First-principles data

Au₄Ga₃Sb (No. 139) / PET-OMat-S (machine-learned potential) / lowest ω_opt(Γ) (< 0 if imaginary): -40.71 cm⁻¹
Sc5GaAs6 (P4/mmm) / rev-vdW-DF2 (remark: doubtful: it includes the strain energy of another functional's geometry) / E_f: -1.17 eV atom⁻¹
C₁₄H₁₀N₄O₄ (No. 2), at 0.5 GPa / HSE06+D3 / computed lowest direct bandgap: 4.235 eV
HfMn₄Ti₆Zr (No. 139), at 15 GPa / r2SCAN (remark: doubtful: the average over energy may be far from the value at the Fermi level itself, and can even change the other way) / density of states N(E) averaged over approximately EF ± 0.4 eV: 1.034 states/eV per atom
Ag₇Cu (No. 65) / PET-MAD-S 1.6 (machine-learned potential) / volume: 16.7 Å^3/atom
Al₂B₂Fe₂Ni (No. 65) / r2SCAN / density of states N(E) averaged over approximately EF ± 0.2 eV: 0.339 states/eV per atom / electron spin polarization in an energy window around EF: -1.62 % / highest spin moment of any atom: 1.581 Bohr magnetons
As₂Be (No. 15), at 4 GPa / TM (remark: doubtful) / conduction-band effective mass: 0.38 m₀
Nb₃Ru (No. 223), ε_[111] = +1%, uniaxial / r2SCAN / density of states N(E) averaged over approximately EF ± 0.2 eV: 0.669 states/eV per atom / E_strained − E_unstrained: 0.846 meV atom⁻¹ / uniaxial stress (+ tensile, − compressive): 1.599 GPa
LaNiO3 (R-3c) / TM / density of states N(E) averaged over approximately EF ± 0.2 eV: 0.315 states/eV per atom
Au₃Co₃Fe (No. 8), ε_[100] = +1.5%, uniaxial / EAM (force field) / volume: 13.7 Å^3/atom
beta-uranium sesquinitride / OFR2 / net spin moment: 0.60 Bohr magnetons per atom
Ru₃Si₂Y (No. 191), ε_biax = +2% in the (101̄0) plane, all other strains zero / PBEsol (remark: doubtful) / density of states N(E) averaged over approximately EF ± 0.2 eV: 0.995 states/eV per atom